formula & symmetry & case & functional & mean lattice thermal conductivity at 300 K by the Boltzmann equation in a learned potential, with one element's mass changed [W/(m K)] & lattice thermal conductivity in its best direction at 300 K by the Boltzmann equation in a learned potential, with one element's mass changed [W/(m K)] & lattice thermal conductivity in its worst direction at 300 K by the Boltzmann equation in a learned potential, with one element's mass changed [W/(m K)] & ratio of the best direction's lattice thermal conductivity to the worst's at 300 K by the Boltzmann equation in a learned potential, with one element's mass changed & mean lattice thermal conductivity with one isotope of each element at 300 K by the Boltzmann equation in a learned potential, with one element's mass changed [W/(m K)] & mean width of the phonons, as a share of their frequency, at 300 K by the Boltzmann equation in a learned potential, with one element's mass changed [%] \\
\hline
Sr₂Al₂TiGeB₂O₁₂ & P3̄ & temperature: 300, mass of: Ti, mass: 178.5 & Boltzmann equation in PET-MAD, on a structure that the potential relaxed and DFT didn't, with Ti's mass set to 178.5 & 4.06 & 5.24 & 1.68 & 3.11 & 4.10 & 2.11 \\